monoclinic C18H8N4O2 (C2/m, monoclinic) was studied in optB86b-vdW (remark: doubtful), where its electron effective mass m* equals 1.47 m0.